According to PET-OMat-S (machine-learned potential), rhombohedral Na₃LaCl₆ in R3, No. 146 (remark: without LO-TO splitting) has a highest zone-center phonon of 239 cm-1.
According to LDA, hexagonal Cs₃Cl₂Br in P6̄m2, No. 187 (remark: without LO-TO splitting) has a highest zone-center phonon of 161 cm-1.
According to SG4, rhombohedral CaLaPTe in R3m, No. 160 (remark: without LO-TO splitting) has a highest zone-center phonon of 236 cm-1.
According to SevenNet-l3i5 (machine-learned potential), hexagonal EuNi₂Ga in P6₃/mmc, No. 194 (remark: without LO-TO splitting) has a highest zone-center phonon of 253 cm-1.
At the MACE-MPA-0 (machine-learned potential) level, cubic Hf₃Pt in Pm3̄n, No. 223 (remark: without LO-TO splitting) shows a highest zone-center phonon of 134 cm-1.
At the MACE-MPA-0 (machine-learned potential) level, rhombohedral Co₄PtPd₃ in R3m, No. 160 (remark: without LO-TO splitting) shows a highest zone-center phonon of 250 cm-1.
At the HSE06 level, tetragonal TaCoGe₂ in P4/nmm, No. 129 (remark: without LO-TO splitting) shows a highest zone-center phonon of 332 cm-1.
According to MACE-MPA-0 (machine-learned potential), cubic HfMnIrSn in F4̄3m, No. 216 (remark: without LO-TO splitting) has a highest zone-center phonon of 180 cm-1.